Calculated properties

| Compound | Space group | Case | Theory | Remark | Substitutional energy [eV] |
|---|---|---|---|---|---|
| ordered CdSnAs0.5P1.5 | C2 | In_Cd center, substitution level 1/8 | PET-OMat-S (machine-learned potential) | - | 0.0 |
| zinc-blende gallium phosphide | - | Si_P center, substitution level 1/16 | WC | doubtful: it includes the strain energy of another functional's geometry | 1.7 |
| ordered Ge0.25Si0.75O2 | C2 | Al_Si center (site 2 of 2), substitution level 1/6 | PET-OMat-S (machine-learned potential) | - | 2.3 |
| ordered In0.5Ga0.375Al0.125N | P3m1 | Sn_In center (site 2 of 4), substitution level 1/12 | LDA | doubtful: it includes the strain energy of another functional's geometry | 0.4 |
| Mg2Cd4S5Se | P3m1 | Au substituting for Mg (next to 1 S and 3 Se), 1 in 6 | MACE-MPA-0 (machine-learned potential) | - | 3.1 |
| SnSi2Ge3 | P3m1 | In substituting for Si (site 2 of 2), 1 in 8 | r2SCAN | doubtful: it includes the strain energy of another functional's geometry | 0.3 |
| ordered CdS0.5Se0.5 | P3m1 | Ga_Cd center (next to 1 S and 3 Se), substitution level 1/16 | PBEsol | - | 0.6 |
| Ge5SiN8 | R-3m | O substituting for N (next to 4 Ge), 1 in 16 | PBE+D3 | doubtful: it includes the strain energy of another functional's geometry | -1.0 |